Simulation summary

Within r²SCAN, a dilute Li impurity in pentaniobium trisilicide (Nb5Si3) (P6_3/mcm, No. 193) is found to have a heat of solution of Li of 0.89 eV, a heat of solution of Li at saturation of 0.89 eV and a change of volume by one atom of Li of 0.6 Å³.
Within r²SCAN, a dilute Li impurity in MnGe2 (I4/mcm, No. 140) is found to have a heat of solution of Li of -0.33 eV, a heat of solution of Li at saturation of 0.28 eV and a change of volume by one atom of Li of 4.1 Å³.
Within r²SCAN, a dilute Li impurity in V2FeB2 (P4/mbm, No. 127) is found to have a heat of solution of Li of 1.43 eV, a heat of solution of Li at saturation of 1.43 eV and a change of volume by one atom of Li of 0.0 Å³.
A dilute Li impurity in Zr6N5 (C2/m, No. 12) was studied in r²SCAN, where its heat of solution of Li equals 1.11 eV, its heat of solution of Li at saturation equals 1.11 eV and its change of volume by one atom of Li equals -2.4 Å³.
A dilute Li solute in Hf3N (R-3c) was studied in r²SCAN, where its heat of solution of Li equals 1.83 eV, its heat of solution of Li at saturation equals 1.83 eV and its change of volume by one atom of Li equals -3.4 Å³.
Within r²SCAN, a dilute Li solute in Co28Al (I-43m) is found to have a heat of solution of Li of 0.18 eV, a heat of solution of Li at saturation of 0.18 eV and a change of volume by one atom of Li of -0.6 Å³.
Within r²SCAN, a dilute Li impurity in FeCo3 (Pm-3m, No. 221) is found to have a heat of solution of Li of 0.54 eV, a heat of solution of Li at saturation of 0.54 eV and a change of volume by one atom of Li of -0.5 Å³.
Within r²SCAN, a dilute Li impurity in NbB3 (C2/c, No. 15) is found to have a heat of solution of Li of -1.75 eV, a heat of solution of Li at saturation of -0.38 eV and a change of volume by one atom of Li of -2.8 Å³.